Simulation summary

| crystal | space group | functional | calculated direct bandgap E$_{g}$,dir (G0W0 with SOC) [eV] | lowest direct bandgap relative to the fundamental bandgap (one-shot GW with spin-orbit interaction) [eV] |
|---|---|---|---|---|
| BaHgSnTe$_{4}$ | P4/nbm, #125 | G0W0 from r2SCAN (with r2SCAN's spin-orbit coupling added) | 1.17 | 0.00 |
| ordered In$_{0.5}$Al$_{0.5}$S | P3m1, #156 | G0W0 from r2SCAN (with r2SCAN's spin-orbit coupling added) | 2.65 | 0.64 |
| gamma-indium sesquiselenide | - | G0W0 from r2SCAN (with r2SCAN's spin-orbit coupling added) | 2.24 | 0.00 |
| cryolite (trisodium hexafluoroaluminate) | - | G0W0 from r2SCAN | 12.83 | 0.08 |
| AlBiO$_{3}$ | P-1, #2 | G0W0 from r2SCAN (with r2SCAN's spin-orbit coupling added) | 4.17 | 0.05 |
| PbZrS3 | Pnma | G0W0 from r2SCAN (with r2SCAN's spin-orbit coupling added) | 2.27 | 0.00 |
| S$_{5}$Se$_{5}$W$_{3}$ | P1, #1 | G0W0 from r2SCAN (with r2SCAN's spin-orbit coupling added) | 2.12 | 0.08 |
| LiMg2Si4N7 | P21 | G0W0 from r2SCAN | 7.16 | 0.53 |
| Se$_{2}$SrTe | Aea2, #41 | G0W0 from r2SCAN (with r2SCAN's spin-orbit coupling added) | 1.16 | 0.00 |
| Bi$_{2}$O$_{3}$ (bismuth trioxide) | Pmn2$_{1}$, #31 | G0W0 from r2SCAN (with r2SCAN's spin-orbit coupling added) | 3.89 | 0.03 |
| PbTiO$_{3}$ (lead titanium oxide) | Pbcm, #57 | G0W0 from r2SCAN (with r2SCAN's spin-orbit coupling added) | 5.02 | 0.33 |
| C$_{3}$F$_{18}$LiP | P-1, #2 | G0W0 from r2SCAN | 13.59 | 0.02 |
| AsCaNa | P-62m, #189 | G0W0 from r2SCAN (with r2SCAN's spin-orbit coupling added) | 2.03 | 0.00 |
| Bi$_{2}$NaO$_{6}$V | Cc, #9 | G0W0 from r2SCAN (with r2SCAN's spin-orbit coupling added) | 4.25 | 0.09 |
| PbF2 | Fm-3m | G0W0 from r2SCAN (with r2SCAN's spin-orbit coupling added) | 6.88 | 0.15 |
| GeMg$_{8}$O$_{16}$Si$_{3}$ | Pm, #6 | G0W0 from r2SCAN (with r2SCAN's spin-orbit coupling added) | 7.90 | 0.00 |
| chalcopyrite magnesium silicon arsenide | I-42d, #122 | G0W0 from r2SCAN (with r2SCAN's spin-orbit coupling added) | 2.05 | 0.00 |
| Cl$_{2}$Pb$_{3}$Se$_{2}$ | C2/m, #12 | G0W0 from r2SCAN (with r2SCAN's spin-orbit coupling added) | 1.64 | 0.00 |
| O$_{18}$S$_{6}$ | P-1, #2 | G0W0 from r2SCAN | 9.60 | 0.02 |
| SbTeI (antimony telluride iodide) | C2/m, #12 | G0W0 from r2SCAN (with r2SCAN's spin-orbit coupling added) | 1.61 | 0.32 |
| Be$_{3}$F$_{12}$O$_{16}$SeTe$_{8}$ | Pm, #6 | G0W0 from r2SCAN (with r2SCAN's spin-orbit coupling added) | 6.12 | 0.08 |
| Al$_{2}$Ga$_{4}$S$_{3}$Te$_{3}$ | Cm, #8 | G0W0 from r2SCAN (with r2SCAN's spin-orbit coupling added) | 2.33 | 0.06 |
| As$_{2}$Te$_{3}$ (arsenic(III) telluride) | P2$_{1}$/c, #14 | G0W0 from r2SCAN (with r2SCAN's spin-orbit coupling added) | 1.38 | 0.14 |
| ordered ZnTe$_{0.5}$Se$_{0.5}$ | P-4m2, #115 | G0W0 from r2SCAN (with r2SCAN's spin-orbit coupling added) | 2.06 | 0.00 |
| C$_{2}$F$_{14}$LiP | R3, #146 | G0W0 from r2SCAN | 13.87 | 0.00 |
| BCNF4 | Pnma | G0W0 from r2SCAN | 12.62 | 0.03 |